DFT results

| Crystal | Symmetry | Functional | Result |
|---|---|---|---|
| BeOsSi | I4mm | PBEsol | formation energy -0.5 eV/atom |
| SiTe2 | I-42d | PET-OMat-S (machine-learned potential) | lattice thermal conductivity (κ_xx + κ_yy + κ_zz)/3 at 300 K 1.568 W/(m·K); in-plane (⊥ c) lattice thermal conductivity at 300 K 1.543 W/(m·K); lattice contribution to the c-axis thermal conductivity at 300 K 1.618 W/(m·K); average κ_L at 300 K (isotopically pure) 1.605 W/(m·K) |